Simulation summary

With rSCAN, we obtain for neutral Ni_Cu in rhombohedral Mg2NiCu3 [R-3m, No. 166] (24-atom cell) a D(E) averaged from about 0.4 eV below to about 0.4 eV above EF of 0.444 states/eV per atom.
Calculations on Mo_Ti in tetragonal Mg2TiGa [P4/mmm, No. 123] (1 in 8) with HSE06 yield a substitutional energy of 0.78 eV.
Calculations on Ag6InAu [P4/mmm] with PBEsol yield a D(E) averaged from about 0.4 eV below to about 0.4 eV above EF of 0.283 states/eV per atom and an energy of mixing ΔE_mix (reference states: Ag3In and Ag3Au, both in space group Pm-3m) of -2.763 meV/atom.
Calculations on tetragonal WCo2Al [P4/mmm, No. 123] with EAM (force field) yield a stiffness matrix element C44 of 81.45 GPa, a Poisson's ratio (Voigt–Reuss–Hill average) of 0.340, an aggregate compressional wave velocity VP of 4.441 km s⁻¹, a vt (polycrystal) of 2.186 km s⁻¹ and an elastic Debye temperature θD of 304.6 K.
With SevenNet-0 (machine-learned potential), we obtain for PbSnTeS [Pmmm] an E_form of -0.34 eV per atom.
With PBEsol, we obtain for HfFeIr2Co2Ga2 [P-4m2] a D(E) averaged from about 0.4 eV below to about 0.4 eV above EF of 0.540 states/eV per atom, a spin polarization ratio near the Fermi energy of -39.04 % and a largest local magnetic moment (spin contribution) of 2.683 μ_B.
With OFR2, we obtain for neutral v_Si in trigonal Zr6CoSi2 [P31m, No. 157] (27-atom cell) a D(E) averaged from about 0.4 eV below to about 0.4 eV above EF of 1.101 states/eV per atom.
Calculations on Hf_Ta (site 3 of 3) in trigonal ZrTa5Al2C4 [P-3m1, No. 164] (1 in 20) with r2SCAN yield a unit cell dimension a of 3.135 Å, a c-axis lattice parameter of 19.20 Å, an average nearest-neighbor distance at the 6-coordinate dopant site of 2.265 Å and a ΔV/V (per-atom volumes) of 0.493 %.
Calculations on a nanosheet of tetragonal Nb5Se2 [I4/mmm, No. 139] (2 layers) with r2SCAN+D3(BJ) yield an average nearest-neighbour interatomic distance of 2.739 Å, a separation of the outermost nuclei along the surface normal of 20.55 Å and a mean interlayer distance of 11.62 Å.
Calculations on neutral Xe_i in trigonal Mg2Al2Se3Te2 [P-3m1, No. 164] (63-atom cell) with DD-r2SCANH yield a theoretical largest eigenvalue gap in the neighborhood of the Fermi level of 3.218 eV and a theoretical occupied-unoccupied gap of 3.218 eV.
Calculations on orthorhombic CsO2Cl (100) [Cmcm, No. 63] (12.9 Å film) with PBEsol+D3 (remark: doubtful: it includes the strain energy of another functional's geometry) yield a γ_surf of 0.37 J m-2.
Calculations on CsKPt2O4 [Amm2] with r2SCAN yield a theoretical bandgap energy of 0.00 eV.
Calculations on neutral v_In (next to 6 In, 4 Ti and 2 Zr) in tetragonal ZrTi2In5 [I4/mmm, No. 139] (32-atom cell, from the pure elements) with r2SCAN yield a defect formation energy of 1.88 eV.
Calculations on In_Tl in monoclinic Tl2SnF2Cl4 [C2/m, No. 12] (1 in 8) with r2SCAN+rVV10 yield a theoretical largest eigenvalue gap in the neighborhood of the Fermi level of 2.759 eV and a theoretical occupied-unoccupied gap of 2.759 eV.
With r2SCAN, we obtain for a neutral N interstitial in La2Zn4InGa3 [P-4m2] (30-atom cell, from the pure elements) a defect formation energy of 0.30 eV.
With r2SCAN, we obtain for neutral v_Co (site 1 of 4) in orthorhombic TiTaCo4Pt2 [Pmm2, No. 25] (32-atom cell, from the pure elements) (remark: doubtful) a defect formation energy of 1.70 eV.